Q: What does HSE06 on r²SCAN geometries give for a Ga atom (bonded to 4 O; 3.17 Å from the defect) at interstitial H (charge -1; as H on metal; nearest metals In at 1.9 Å, In at 1.9 Å, Ga at 3.2 Å, Ga at 3.2 Å and Zn at 3.3 Å) in low-density a-InGaZnO₄ (ρ = 4.75 g/cm³) (remark: such values missed their lab check; a learned potential made the glass; usually not the lowest form at this charge; includes a lasting rearrangement of the glass)?
A: The quadrupole coupling C_Q of ⁷¹Ga is -13.3 MHz.